DFT results

## Ba-Ac-Al compound Ba3AcAl8 (space group Pmma)
r²SCAN results
ΔEf: -0.30 eV atom⁻¹

## NiHfO3 (nickel hafnium oxide) (space group R3c)
PBEsol results
mass density: 8.66 g/cc
energy relative to competing phases: 167 meV/atom